Task: estimate the r²SCAN result for VSbO<sub>4</sub> in P2<sub>1</sub>/c.
Answer: elastic constant (C44) 144 GPa, elastic constant (C55) 112 GPa, elastic constant (C66) 182 GPa, elastic constant (C15) 37.6 GPa, elastic constant (C25) -22.6 GPa and elastic constant (C35) 35.2 GPa

Q: What does r²SCAN give for Ba2PdSn6 in P-3m1?
A: The elastic constant (C11) is 50.8 GPa, the elastic constant (C12) is 13.8 GPa, the elastic constant (C13) is 27.1 GPa, the elastic constant (C33) is 89.3 GPa, the elastic constant (C44) is 25.1 GPa and the elastic constant (C14) is -0.5 GPa.

Task: estimate the r²SCAN result for Ba2Sc2(B2O5)(BO3)2 in C2/c.
Answer: elastic constant (C11) 212 GPa, elastic constant (C12) 73.3 GPa, elastic constant (C13) 72.4 GPa, elastic constant (C22) 195 GPa, elastic constant (C23) 49.4 GPa and elastic constant (C33) 143 GPa

Task: estimate the r²SCAN result for La2Y3Ir2 in C2/m.
Answer: elastic constant (C46) -1.8 GPa